Within MN12-L, NiAs-type MgTe (space group P63/mmc) (+2% uniaxial strain along [11-20], other dimensions held) is found to have an electron effective mass of 0.33 m_e.
Within r²SCAN, PbGe3O8 (space group C2/m) (-0.8% uniaxial strain along [010]) is found to have an electron effective mass of 0.20 m_e.
Within r²SCAN, monoclinic Si2PN3 (space group P2_1, no. 4) is found to have an electron effective mass of 0.54 m_e.
Within r²SCAN, monoclinic KIn2GaI4 (space group P2/m, no. 10) (remark: doubtful) is found to have an electron effective mass of 0.31 m_e.
Within SCAN, cubic Fr2KScCl6 (space group Fm-3m, no. 225) (remark: doubtful) is found to have an electron effective mass of 2.58 m_e.
Within HSE, orthorhombic CdP2 (space group Pna2_1, no. 33) is found to have an electron effective mass of 0.49 m_e.
Fr2NiF6 (space group Fm-3m) (+1.5% biaxial strain in the (001) plane) was studied in r²SCAN (remark: doubtful), where its electron effective mass equals 5.77 m_e.
cubic BaSnF6 (space group Fm-3m, no. 225) (+0.8% biaxial strain parallel to (111)) was studied in GGA-PBEsol, where its electron effective mass equals 0.73 m_e.
orthorhombic Mg2Zn5O7 (space group Imm2, no. 44) (29% unlike-species pairs, Imm2 ordering) was studied in GGA-PBEsol, where its electron effective mass equals 0.21 m_e.
tetragonal GdAgOSe (space group P4/nmm, no. 129) was studied in GGA-PBEsol, where its electron effective mass equals 0.19 m_e.
monoclinic C2N2O6S2 (space group C2/c, no. 15) (6 GPa) was studied in DFT-LDA, where its electron effective mass equals 2.65 m_e.
La2YAu3O6 (space group C2/m) was studied in GGA-PBEsol (remark: doubtful), where its electron effective mass equals 0.42 m_e.
MgNa2SnS4 (space group P-42m) was studied in r²SCAN, where its electron effective mass equals 0.33 m_e.
Within r²SCAN+D3(BJ), tetragonal BaCuTeF (space group P4/nmm, no. 129) is found to have an electron effective mass of 0.33 m_e.
Within LAK, orthorhombic LiHTe (space group Pmc2_1, no. 26) (+0.75% biaxial strain parallel to (100)) (remark: doubtful) is found to have an electron effective mass of 0.47 m_e.
YAuO2 (space group P63/mmc) (+1.5% uniaxial strain along [11-20]) was studied in AM05, where its electron effective mass equals 0.44 m_e.
monoclinic CdBH5 (space group C2/c, no. 15) (under biaxial strain of -1.5% in the (001) plane, other dimensions fixed) was studied in r²SCAN, where its electron effective mass equals 0.60 m_e.
monoclinic BaBiBS4 (space group C2/m, no. 12) was studied in GGA-PBEsol (remark: doubtful), where its electron effective mass equals 0.50 m_e.
Within GGA-PBEsol, tetragonal Li4NpO5 (space group I4/m, no. 87) (remark: doubtful) is found to have an electron effective mass of 3.06 m_e.
Within GGA-PBEsol, tetragonal Zn4O3S (space group I-42m, no. 121) (under uniaxial strain of -0.8% in the [110] direction) is found to have an electron effective mass of 0.12 m_e.
Within r²SCAN+rVV10, triclinic C22H12S4 (space group P-1, no. 2) (1 GPa) is found to have an electron effective mass of 2.93 m_e.
monoclinic Al2Ti2O7 (space group C2/c, no. 15) (under uniaxial strain of +2.25% in the [001] direction) was studied in r²SCAN (remark: doubtful), where its electron effective mass equals 4.76 m_e.
Within r²SCAN+D3(BJ), trigonal Mo2S2SeTe (space group P3m1, no. 156) (under biaxial strain of -3% in the (0001) plane, other dimensions fixed) is found to have an electron effective mass of 0.50 m_e.
monoclinic SiO2 (space group P2_1/c, no. 14) was studied in SG4, where its electron effective mass equals 0.51 m_e. In the lab, SiO2 (amorphous) shows an electron mass of 0.5 m_e (film, tunnelling effective mass, thermally grown thin oxide, Fowler-Nordheim tunnelling).
rhombohedral BiAlO3 (space group R3c, no. 161) (under uniaxial strain of +1.2% in the [11-20] direction) was studied in HSE, where its electron effective mass equals 0.35 m_e.
Within vdW-DF, monoclinic Cd4MgSTe4 (space group Cm, no. 8) is found to have an electron effective mass of 0.08 m_e.
monoclinic C6H6Se4 (space group P2_1, no. 4) (2 GPa) was studied in rVV10, where its electron effective mass equals 1.82 m_e.
B1 KF was studied in GGA-PBEsol, where its electron effective mass equals 0.54 m_e.
Within r²SCAN, trigonal NaInHfF6 (space group P312, no. 149) (under biaxial strain of +3% in the (10-10) plane, other dimensions fixed) is found to have an electron effective mass of 0.76 m_e.
Within HSE, orthorhombic Li2TaNbO6 (space group Imm2, no. 44) is found to have an electron effective mass of 0.55 m_e.
Within r²SCAN+D3(BJ)-ATM, rhombohedral BaOsF6 (space group R-3m, no. 166) (remark: doubtful) is found to have an electron effective mass of 7.06 m_e.
orthorhombic Ge2N2O (space group Imm2, no. 44) (under biaxial strain of +2% in the (100) plane, other dimensions fixed) was studied in DFT-LDA, where its electron effective mass equals 0.35 m_e.